Calculated properties

crystal; space group; case; theory; remark; result
the gas-phase abstraction PtCl2(CO)2 + H → PtCl(CO)2 + HCl; -; -; CCSD(T)//ωB97X-D3(BJ); "the same calculation in ωB97M-V missed its lab check on activation energies; strong spin-orbit coupling is left out; its basis overbinds saddles with such heavy atoms, so the barrier is probably too low"; activation enthalpy at 298 K (from separated reactants, doublet path) -45.2 kJ/mol
MoF6 adsorbed on the hydroxylated (110) surface of rutile SnO2 carrying 4.7 terminal and 4.7 bridging OH per nm²; -; molecular adsorbate, areal density 0.78 nm⁻²; r²SCAN+rVV10; -; "deformation energy of the surface 0.97 eV; deformation energy of the adsorbate 1.69 eV; interaction energy of the deformed adsorbate and surface -3.29 eV; nonlocal dispersion term of the adsorption energy -0.35 eV"
amorphous InGaZnO4 (a-InGaZnO4); -; "O atom (neighbours Ga at 1.88 Å (which has 4 O), Zn at 2.02 Å (3 O), Zn at 2.06 Å (5 O), In at 2.34 Å (3 O); 2.62 Å from the defect) at an O vacancy (charge 0; the missing O was bonded to 1 In, 1 Ga and 1 Zn; nearest metals In at 1.6 Å, Ga at 1.6 Å, Zn at 2.7 Å, Zn at 3.1 Å and Ga at 3.4 Å)"; LAK with a full core hole on r²SCAN geometries; "such values missed their lab check; a learned potential made the glass"; "shift of the onset of the O K-edge absorption (relative to the same atom without the defect) 0.32 eV; shift of the centroid of the O K-edge absorption (relative to the same atom without the defect) -0.22 eV"
dissociation step cyclo[CH2CH2CHCHCH]_ads → CpH_ads + H_ads on the CoSi2(111) slab terminated by Si; -; -; harmonic transition-state theory on optB88-vdW//rev-vdW-DF2; the same calculation in rev-vdW-DF2 missed its lab check on barriers; "log10 of the forward rate constant in s⁻¹ (200 °C) 8.4; log10 of the forward rate constant in s⁻¹ (300 °C) 9.4; log10 of the forward rate constant in s⁻¹ (400 °C) 10.1; log10 of the backward rate constant in s⁻¹ (300 °C, per site at unit coverages) 10.4"
rhombohedral lanthanum aluminium oxide; -; oxygen–aluminum divacancy, lowest-energy configuration for each charge state; r2SCAN; "rough, as the host's stress is far from linear; not checked against measurements"; "pressure coefficient of the transition level's height above the valence band (-2/-3) 12 meV/GPa; pressure coefficient of the transition level's depth below the conduction band (-2/-3) -18 meV/GPa"
bare monoclinic ZrO2(-111); -; "surface O atom (bonded to 2 Zr, and to Mo of the adsorbate; 0.2 Å above the adsorbate-free surface's top heavy atom) beside intact adsorbed MoO2Cl2, coverage 0.75 per nm²"; PBEsol ΔSCF on r²SCAN+rVV10 geometries; "its lab check passed, but had no case like this; at best metastable, as a reacted form is lower"; "core-level O 1s binding energy (from the vacuum level of the adsorbate-free surface, calibrated to one measured line) 535.67 eV; core-level O 1s binding-energy shift (relative to the substrate's own line) 0.33 eV"
solid Mo(iPr-guan)(C3H7N)Cl3 (C3H7N has SMILES CC(C)[N-2]); -; ordered model of a disordered molecular solid, space group P-1, 2 formula units in the primitive cell, assumed isostructural with the tungsten analog; r²SCAN+rVV10//rev-vdW-DF2; the same calculation in rev-vdW-DF2 missed its lab check on differences between like compounds; "static sublimation energy (no vibrations) 150.1 kJ/mol; sublimation enthalpy at 298 K (estimated as the static energy minus 2RT) 145.2 kJ/mol"
hexafluoroacetylacetone (enol) adsorbed on amorphous Si3N4 with 4.3 NH2 and 4.3 NH per nm²; -; coverage 0.86 per nm², intact; r²SCAN+rVV10; "one small patch, and a learned potential made the glass; the surface is metastable, as it has a lower form; at best metastable, as a reacted form is lower in r2SCAN+rVV10"; "net Bader charge on the adsorbate -0.09 e; vacuum level shift on adsorption 0.36 eV"
(001)-oriented SrRuO3/P4mm-BaTiO3/SrRuO3 heterostructure with RuO2-terminated electrodes under short-circuit boundary conditions; -; 17 cation planes thick, ending in BaO, cubic perovskite SrRuO3 strained to fit the film, abrupt single-domain model, with Sr in place of all the outermost cations at its top interface, polarized toward the top interface; RPBE on r²SCAN+rVV10 geometries; "the same calculation in HSE06 missed its lab check; sensitive to spin; a band edge may be pinned at the Fermi level"; "electron barrier (interface that the polarization points away from) 0.86 eV; electron barrier (interface that the polarization points toward) 0.17 eV; hole barrier (interface that the polarization points away from) 1.03 eV; hole barrier (interface that the polarization points toward) 1.71 eV"
elemental silicon; -; interstitial C atom neighboring Zn at a substitutional site, charge -1, spin 1/2, about C2v symmetry, nucleus: Si with 1 C at 1.80 Å and 3 Si at 2.33 to 2.46 Å, 1.8 Å from the atom with the most spin, mean of 2 alike; DD-PBE0 on HSE06 geometries; a lower, rearranged state exists; net spin on the atom (in its Voronoi cell) 0.014 electrons
bixbyite In2O3; Ia-3; Nb on In's site, in its lowest form at each charge; DD-r²SCAN; not checked against measurements; "lowest principal value of the elastic dipole (positive if it expands the crystal) (charge +2, Fermi level at the valence band top) -2.4 eV; middle principal value of the elastic dipole (positive if it expands the crystal) (charge +2, Fermi level at the valence band top) -2.4 eV; highest principal value of the elastic dipole (positive if it expands the crystal) (charge +2, Fermi level at the valence band top) -1.5 eV"
clean molybdenum (110) surface; -; "reaction [C6H5N]H* + MoO2Cl2 → [C6H5N]MoO2Cl* + HCl at a full inhibitor layer of aniline (bound by aniline → C6H6N* + ½ H2; 2.6 per nm²), lateral cell area 1.54 nm², under 10 Pa of gas"; transition-state theory on rev-vdW-DF2//r²SCAN+rVV10; "not checked against measurements; the adsorbed precursor is ionized, so this holds only at about one per cell; with estimated vibrations"; "Arrhenius activation energy of the reaction from the adsorbed state (400 °C) 1.57 eV; log10 of the rate constant of the reaction from the adsorbed state in s⁻¹ (400 °C) -0.3"
substitutional W on the Ru site in amorphous Ru50Ta50; -; mean of the per-site values; RPBE on r²SCAN geometries; "the same calculation in r2SCAN missed its lab check; a learned potential made the glass; some hops don't start from their lowest state; only 2 sites gave a value; sites were chosen for an easy hop of the host's atom"; activation energy of the vacancy hop relative to Ru's own (barrier difference less binding) 0.08 eV
gas-phase dissociative electron attachment e⁻ + SiBr(NMe2)3 → Si(NMe2)3⁻ + Br; -; -; PBE0-D3(BJ)//ωB97X-D3(BJ); not checked against measurements; thermochemical threshold energy at 0 K 3.41 eV
isolated O⁰–La⁰ atom pair; -; lowest-energy state found, classical scattering from the repulsive branch, as a function of c.m. collision energy; scalar-relativistic MP2; not checked against measurements; "momentum-transfer cross section (at 100 eV) 2.99 Å²; momentum-transfer cross section (at 300 eV) 1.90 Å²; momentum-transfer cross section (at 1000 eV) 0.935 Å²"
(0001) face of AlN with three quarters of its outermost aluminum atoms bound to NH2 and the remainder to NH3; -; "C atom (in C4HF5; bonded to H and 2 C) of reacted hexafluorobutadiene (split into C4HF5 (with H from the slab, on N) and F (with no bond to the surface)), at a coverage of 1.00/nm²"; r²SCAN ΔSCF on r²SCAN+rVV10 geometries; "not checked against measurements; the slab has an unscreened polarization field; other products may be lower"; "core-level C 1s binding-energy shift (relative to C bonded to 2 C and F in gaseous C4F6) -5.40 eV; initial-state part of the C 1s shift (relative to C bonded to 2 C and F in gaseous C4F6) -4.05 eV; final-state (screening) part of the C 1s shift (relative to C bonded to 2 C and F in gaseous C4F6) -1.35 eV"